With LAK with a full core hole on r2SCAN geometries, we obtain for an O atom (neighbours In at 2.07 Å (which has 5 O), In at 2.07 Å (6 O), In at 2.26 Å (6 O), In at 2.48 Å (6 O); 2.74 Å from the defect) at an O vacancy (charge +2; the missing O was bonded to 1 In and 2 Zn; nearest metals In at 2.2 Å, Zn at 2.3 Å, Zn at 2.5 Å, In at 3.2 Å and In at 3.7 Å) in a-InZnO (In:Zn = 5:1) (1 eV broadening, energy scale calibrated to ZnO's measured peak) (remark: such values missed their lab check; a learned potential made the glass) an onset energy of the oxygen K-edge NEXAFS spectrum at the 0.25 Mb level of 530.62 eV, an O K-edge absorption centroid position in the 528–548 eV window of 538.35 eV, an energy of the 1st of 3 peaks in the oxygen K-edge X-ray absorption spectrum of 533.6 eV, an energy of the 2nd of 3 maxima in the oxygen K-edge X-ray absorption spectrum of 540.1 eV and an O K-edge absorption peak energy (3rd of 3 peaks) of 546.6 eV.
Calculations on one Cs atom on free-standing monolayer 1T-ZrS2 with two S vacancies, one in each face and as close as they can be (where it lands) with r2SCAN+rVV10 yield a Cs Bader charge of 0.88 e, a μ_Cs (Hirshfeld) of 0.04 Bohr magnetons, a total magnetisation of 1 Bohr magnetons, a r_min(Cs–S) of 3.65 angstrom and a r_min(Cs–Zr) of 4.18 angstrom.
Calculations on a pair made of Cd replacing Ga and Ge replacing Ga (CdGa–GeGa) in gallium nitride (charge +1, spin 1/2, about C1 symmetry, nucleus: Ga with 4 N at 1.92 to 1.97 Å, 1.94 Å from the atom with the most spin) with DD-PBE0 on HSE06 geometries yield a ⁶⁹Ga quadrupolar coupling constant C_Q of -13.7 MHz and a Voronoi spin population of the atom of -0.004 electrons.
Calculations on gallium antimonide [F-43m] (in compression along [110], other stresses relaxed) with r²SCAN (remark: not checked against measurements) yield an ideal compressive strength (first maximum of the true stress) of 16.0 GPa, a compressive engineering strain at peak stress of 14.6 % and an ideal strength to Young's modulus ratio of 0.180.
Calculations on interstitial Cu near the interface of amorphous Al2O3 on amorphous InGa3Zn2O8 (1.0 Å into the amorphous InGa3Zn2O8 from interface 2, bonded to 4 O at charge +3, bonded to 2 O at charge +1) with TASK (remark: one site in one model; includes a wider rearrangement of the stack; the defect moves or rebonds away from this site; not converged with the cell's size) yield a (+2/+1) charge transition level above the a-InGa3Zn2O8 VBM of 1.60 eV.
Calculations on a pair made of Mg replacing Ga and interstitial H (Mg_Ga–H_i) in gallium arsenide (charge -1, spin 1/2, about Cs symmetry, nucleus: Ga with 4 As at 2.41 to 2.47 Å, 4.86 Å from the atom with the most spin) with HSE (remark: this charge is never the stable one; not fully relaxed; the isotropic part lacks core polarization) yield a smallest-magnitude principal value of the ⁶⁹Ga hyperfine tensor of 190 MHz, a gallium-69 hyperfine parameter along the principal axis of second-strongest coupling of 191 MHz and a gallium-69 hyperfine parameter along the principal axis of strongest coupling of 206 MHz.
Calculations on C at a vacancy trap on the Ti sublattice of titanium nitride [Fm-3m] with r²SCAN (remark: not checked against measurements) yield a log10 of the vacancy concentration per host atom required to trap 50% of the C at 100 °C of -15.9, a log10 of the vacancy concentration per host atom required to trap 50% of the C at 400 °C of -8.7 and a log10 of the vacancy concentration per host atom required to trap 50% of the C at 800 °C of -5.4.
Calculations on the aqueous cleavage of the Si-O bond of Si(OSiH3)2(OH)-OH (a cluster model of SiO2) by H2PO4⁻ (3 further explicit waters, etchant at 1 mol/L, associative path) with r2SCAN-D4/SMD//B3LYP-D4 (remark: this method missed its lab check) yield a ΔG of the reactant complex vs. separated reactants (25 °C) of 2.1 kJ/mol, a Gibbs free energy of the first transition state (Si-O bond formation) relative to the separated reactants at 25 °C of 29.5 kJ/mol, a G(first intermediate, adduct) − G(separated reactants) at 25 °C of 26.5 kJ/mol, a Gibbs free energy of the second transition state (H transfer) relative to the separated reactants at 25 °C of 39.7 kJ/mol, a Gibbs free energy of the second intermediate (adduct) relative to the separated reactants at 25 °C of 39.8 kJ/mol and a ΔG(TS3, Si–O cleavage) vs. separated reactants at 25 °C of 42.6 kJ/mol.
Calculations on polar orthorhombic (Pca21) HfO2 with Sr on 6.25% of the cation sites and compensating vacancies on 3.12% of the O sites (clamped to the polar phase's (001) plane at -2% biaxial strain, in its own lowest orientation, one quasi-random Hf30Sr2O62 cell) with GGA-PBEsol (remark: not checked against measurements) yield an energy relative to the polar orthorhombic Pca2_1 film of -23.0 meV per formula unit.
With harmonic transition-state theory on rev-vdW-DF2, we obtain for the reaction Ir(CH3C(O)CHC(CH2)O)(acac)* → Ir(acac)* + CH3C(O)CHC(CH2)O* on Al/Ir-terminated IrAl(110) (acac: acetylacetonate) (remark: this method missed its lab check on barriers) a base-10 logarithm of the forward reaction rate constant in s⁻¹ at 200 °C of 6.7, a base-10 logarithm of the forward reaction rate constant in s⁻¹ at 300 °C of 8.0, a base-10 logarithm of the forward reaction rate constant in s⁻¹ at 400 °C of 8.9 and a 300 °C reverse rate constant per site at unit coverages, log10(k/s⁻¹) of 6.6.
With HISS, we obtain for Tc on Zr's site in monoclinic ZrO2 [P21/c] (net spin 0 μB at charge +3 and 1 μB at charge +2) a mass-weighted atomic displacement between the relaxed +3 and +2 charge states of 2.05 amu^½ Å and a ΔR_max between charge states +3 and +2 of 0.18 angstrom.
Calculations on the band of the symmetric N-H stretch of NH2 bonded to two Hf (2 modes per cell) at the reacting site before the step N-H* + MoO2Cl2 → N-MoO2Cl* + HCl on monoclinic HfO2(001) after amination, bearing bridging NH2 at 3.8 nm⁻² and bridging OH at 3.8 nm⁻² (1.1 nm² cell) with GGA-PBEsol (remark: not checked against measurements; rough, from few k-points) yield a per-cell infrared absorption intensity summed over x and y in the surface plane of 0.5 km/mol.